Task: estimate the DFT-HSE06 result for the Se_N substitutional at a three-Ga-backed N dangling-bond site near the HfO2/GaN(0001) interface (1.2 Å from the HfO2/N-face GaN(000-1) interface (interface 2), on the GaN side) (remark: one site in one model; not checked against measurements).
Answer: passivation reaction energy (negative if exothermic) exchanging atoms with trigonal Se and N2 molecules (Fermi level at mid-gap of GaN) -0.15 eV